CaLaCu2As2 in P-3m1 was studied in HSE06, where its V/N equals 20.9 Å3/atom.

CSi9 in No. 44 was studied in r2SCAN (remark: without LO-TO splitting), where its highest Γ-point phonon frequency equals 731 cm-1.